DFT results

an isolated pair of neutral Sc and Nb atoms, lowest electronic state found, head-on collision, by centre-of-mass energy by scalar-relativistic CCSD(T) (remark: not checked against measurements) => distance of closest approach (at 1 eV) 1.737 Å, distance of closest approach (at 3 eV) 1.647 Å, distance of closest approach (at 10 eV) 1.487 Å, distance of closest approach (at 30 eV) 1.291 Å, distance of closest approach (at 100 eV) 1.036 Å, distance of closest approach (at 300 eV) 0.807 Å
cyclo[CH₂CH₂CH₂CHCH]* → cyclo[CH₂CH₂CHCHCH]* + H* on Ir(211) by RPBE//rev-vdW-DF2 => activation barrier from the adsorbed reactant 0.27 eV, energy of the transition state relative to the gas-phase reactant -0.78 eV
H–Si(100)(2×1) with one Si–H bond per dimer atom, band of the Ru-C stretch of CH bonded to two C and Ru (mixed with the motion of the slab's own bonds; Ru-Si stretch of Si bonded to Ru and four Si; the lower in wavenumber of 2 such; one mode per cell) at the reacting site after the step Si-H* + RuCp2 → Si-Ru(C5H5)* + CpH, simulation cell of 1.2 nm² by DFT-PBEsol (remark: not checked against measurements; the product may have lower forms; less sure, as it couples to atoms that were held) => infrared intensity (per cell, field normal to the surface) 0.3 km/mol
amorphous multicomponent oxide with In, Ga and Zn cations in a mole ratio of 1:2:1, Ga atom (bonded to 4 O; 3.95 Å from the defect) at an O vacancy holding one H (charge -1; as H on metal; the missing O was bonded to 3 Ga; nearest metals In at 1.6 Å, Zn at 1.7 Å, In at 2.6 Å, Ga at 2.7 Å and Zn at 3.9 Å) by HSE06 on r2SCAN geometries (remark: such values missed their lab check; a learned potential made the glass; metals trap two of the electrons, and in HSE06 such forms are almost never as stable as charge +1) => quadrupole coupling C_Q of ⁷¹Ga -8.7 MHz
amorphous multicomponent oxide with In, Ga and Zn cations in a mole ratio of 2:1:1, Zn atom (bonded to 4 O; to 5 O without the defect; 2.61 Å from the defect) at an O vacancy holding one H (charge +1; as H on metal; the missing O was bonded to 1 In, 1 Ga and 1 Zn; nearest metals Ga at 1.8 Å, In at 2.3 Å, Zn at 2.6 Å, Ga at 3.3 Å and Zn at 3.5 Å) by DFT (r2SCAN) (remark: such values missed their lab check; a learned potential made the glass) => quadrupole coupling C_Q of ⁶⁷Zn 30.9 MHz, field-gradient asymmetry η 0.42
ZnO (P63mc) with Nb on 2.78% of the Zn sites (1.2×10²¹ cm⁻³), periodic array of neutral dopants, at the undoped r2SCAN lattice, site symmetry m, no spin-orbit coupling by HSE06 on r2SCAN geometries (remark: this method missed its lab check; another form is close in energy, and other methods may prefer it) => rise of the absorption edge (undoped host with as many electrons in rigid bands) 1.320 eV, optical effective mass (undoped host with as many electrons in rigid bands) 0.447 m_e, unscreened plasma energy (undoped host with as many electrons in rigid bands) 1.90 eV
decomposition of surface-bound SiH₃N(CH₃)₂ to surface-bound N(CH₃)₂ and SiH₃ on silicon-terminated Mo₅Si₃(110) by harmonic transition-state theory on rev-vdW-DF2 (remark: this method missed its lab check on barriers; further bonds break past the saddle) => log10 of the forward rate constant in s⁻¹ (200 °C) 6.0, log10 of the forward rate constant in s⁻¹ (300 °C) 7.0, log10 of the forward rate constant in s⁻¹ (400 °C) 7.7, log10 of the backward rate constant in s⁻¹ (300 °C, per site at unit coverages) 0.3, log10 of the reaction probability per collision from the gas (300 °C) 0.0
Sc-doped wurtzite GaN with Sc on 16.7% of cation sites, confined to alternate (0001) planes, unstressed, Ga₄₀Sc₈N₄₈ simulation cell, collective (uniform) polarization switching through a layered hexagonal intermediate structure by DFT (LDA) (remark: not checked against measurements) => switching barrier 332.7 meV per formula unit, energy of the reversed state relative to the start, with the dopants left in place 0.2 meV per formula unit
wurtzite ZnO with Cd on 25% of the cation sites, (0001) film at -1% biaxial strain, one quasi-random Zn36Cd12O48 cell by DFT (r2SCAN) (remark: not checked against measurements) => lattice constant a 3.297 Å, lattice constant c 5.383 Å
hydroxylated (1̄11) surface of monoclinic HfO₂ (2.3 terminal OH/nm², 2.3 bridging OH/nm², 2.3 H₂O/nm²), surface O atom (bonded to 3 Hf; 2.2 Å below the surface's top heavy atom; one of 6 alike) by r2SCAN+rVV10 => shortest bond length O-Hf 2.05 Å, longest bond length O-Hf 2.14 Å
wurtzite AlN with 8.33% Y on the cation sublattice, (0001) layer biaxially strained by -3%, one Al₄₄Y₄N₄₈ quasirandom cell, no configurational averaging by r2SCAN+rVV10 => mean Bader charge of Al 2.50 e, mean Bader charge of Y 1.95 e, mean Bader charge of N -2.45 e
SiOCN (amorphous, 11 at% H, model formula Si₄₀O₄₀N₁₈C₁₀H₁₄), one N2 molecule by r2SCAN+rVV10 (remark: not checked against measurements; the glass is a bond-switching model; for the intact gas, which may also react with the glass) => solution energy at the lowest site (from the free gas, negative if bound, median over 5 cells) -0.30 eV, solution energy at the lowest site with zero-point energy (from the free gas, negative if bound, median over 5 cells) -0.28 eV